Calculated properties

[r²SCAN] near-interfacial Si atom occupying one C site in a stack of SiO2 on the polar planes of 4H-SiC, distance 0.4 Å into the 4H-SiC layer from interface 2, 4H-SiC C-face (000-1) / SiO2, site with 4 bonds to Si (remark: one site in one model; a metastable level in HSE06; includes a wider rearrangement of the stack; not converged with the cell's size; the same calculation in HSE06 missed its lab check): (-1/-2) charge transition level above the VBM of 4H-SiC = 2.40 eV